ordered Sc0.5Al0.5N(10-10) [R-3m], 4.4 Å film; DFT (PBEsol) (remark: doubtful: it includes the strain energy of another functional's geometry); specific surface energy 3.03 J m-2
tungsten digermanide(100) [I4/mmm], 8.3 Å film; PET-OMAD-S (machine-learned potential); specific surface energy 2.12 J m-2
ordered Sc0.5Ga0.5N(11-20) [P3m1], 8.4 Å film; DFT (PBEsol); specific surface energy 1.46 J m-2
hcp copper(10-10) [P6_3/mmc], 10.9 Å film; SevenNet-l3i5 (machine-learned potential); specific surface energy 1.45 J m-2 [measured: Cu (Fm-3m): mean surface energy = 1.67 J/m² (solid-vapour, used for boundary data at 1065 C)]
AgNiSn2(10-10) [P-3m1], 14.3 Å film; WC (remark: doubtful: it includes the strain energy of another functional's geometry); specific surface energy 0.98 J m-2
ordered VSe0.5S0.5(100) [Pmmn], 9.6 Å film; SevenNet-0 (machine-learned potential); specific surface energy 0.79 J m-2
SbVSe4(110) [Imma], 7.7 Å film; DFT (PBEsol); specific surface energy 0.21 J m-2
MgCd2ZnS4 [Cm], (010) surface, 6.0 Å film; DFT (PBEsol); specific surface energy 0.46 J m-2
bridgmanite (magnesium metasilicate), (100) surface plane, 7.4 Å film; PET-MAD-S 1.6 (machine-learned potential); specific surface energy 1.59 J m-2
Ta4NbC5 [C2/m], (100) surface, 18.3 Å film; PET-OMAD-S (machine-learned potential); specific surface energy 3.68 J m-2
Ru2FeSn(110) [Fm-3m], 4.3 Å film; MACE-MPA-0 (machine-learned potential); specific surface energy 1.52 J m-2
Na3ScCl6 [P21/c], (010) surface, 10.8 Å film; MACE-MPA-0 (machine-learned potential); specific surface energy 0.28 J m-2
ScAgGe(10-10) [P-62m], 3.9 Å film; DFT (PBE) (remark: doubtful: it includes the strain energy of another functional's geometry); specific surface energy 1.36 J m-2
ReGe2(100) [C2/m], 16.0 Å film; DFT (PBEsol); specific surface energy 1.83 J m-2
ScInN2 [R-3m], (11-20) surface, 4.9 Å film; DFT (PBEsol); specific surface energy 2.36 J m-2
TiVO4(100) [Cmmm], 6.5 Å film; DFT (PBE); specific surface energy 0.16 J m-2